| crystal | symmetry | method | result |
|---|---|---|---|
| MgPd₆Ag₅ | Cmmm, no. 65 | DFT (r2SCAN) | enthalpy of formation -0.19 eV atom⁻¹ |
| Y2PdAgGa4 | Amm2 | DFT (r2SCAN) | principal EFG component V_zz at the Pd site -3.54 ×10²¹ V/m²; asymmetry parameter η of the Pd EFG tensor 0.62; Pd quadrupolar coupling magnitude 56.4 MHz; position of the highest-frequency peak in the palladium NQR spectrum 15.9 MHz; principal EFG component V_zz at the Ag site 1.98 ×10²¹ V/m²; asymmetry parameter η of the Ag EFG tensor 0.02 |
| Ba₂NBr | R-3m, no. 166 | r2SCAN+rVV10 | mean Bader charge on barium atoms 1.34 e; mean Bader charge on nitrogen atoms -1.86 e; mean Bader charge on bromine atoms -0.82 e |
| CaMo₂B₆ | Immm, no. 71 | DFT (r2SCAN) | imaginary part of the dielectric constant due to interband transitions at 3 eV 11; imaginary part of the dielectric constant due to interband transitions at 5 eV 10 |
| Ni5Rh2Zn | Fmmm | DFT (r2SCAN) | density of states at the Fermi level 0.70 per eV per atom |
| Ca3Ag | Pnma | DFT (r2SCAN) | ρλ along the worst axis 21.9 ×10⁻¹⁶ Ω m² |
| ScZr₂Sn | Cmcm, no. 63 | DFT (r2SCAN) | atomic volume 23.8 Å³ per atom |
| Cs₃RuF₆ | C2/m, no. 12 | DFT (r2SCAN) | mean Bader charge on cesium atoms 0.92 e; mean Bader charge on ruthenium atoms 1.78 e; mean Bader charge on fluorine atoms -0.76 e |